Calculated properties

Compound; Symmetry; Case; Functional; Remark; Surface energy [J/m²]; measured
tetragonal TaTe4 (100); P4/mcc; d_slab = 13.0 Å; optB88-vdW; doubtful: it includes the strain energy of another functional's geometry; 0.17; -
hexagonal WN (10-10); P63mc; d_slab = 10.0 Å; PET-OMAD-S (machine-learned potential); -; 1.26; -
fcc Pd (001); -; d_slab = 9.8 Å; EAM (force field); -; 1.63; Pd (fcc, Fm-3m): mean surface energy 2.1 J/m²
cubic Ti (110); Fm-3m; d_slab = 22.9 Å; GGA-PBEsol; -; 2.08; Ti (P63/mmc): mean surface energy 1.7 J/m²
γ-CuTi (001); -; d_slab = 17.8 Å; SevenNet-0 (machine-learned potential); -; 2.15; -
orthorhombic Al2NiCo (010); Pmc21; d_slab = 4.9 Å; PET-OMat-S (machine-learned potential); -; 1.44; -
CoNiCu; P3m1; (11-20) surface, 3.8 Å film; GGA-PBE; -; 2.04; -
rhombohedral MoLiC2 (11-20); R-3m; d_slab = 7.7 Å; PET-OMat-S (machine-learned potential); -; 0.54; -
rhombohedral PtNi (11-20); R-3m; d_slab = 6.8 Å; GGA-PBE; -; 1.97; -
Pt; Fm-3m; (001) surface, 5.9 Å film; revPBE; doubtful: it includes the strain energy of another functional's geometry; 1.65; Pt (Fm-3m): mean surface energy 2.28 J/m² (polycrystal)
rhombohedral InBP2 (11-20); R3m; d_slab = 7.4 Å; DFT-LDA; doubtful: it includes the strain energy of another functional's geometry; 0.39; -
hexagonal CuCo (11-20); P-6m2; d_slab = 6.1 Å; GGA-PBEsol; -; 2.30; -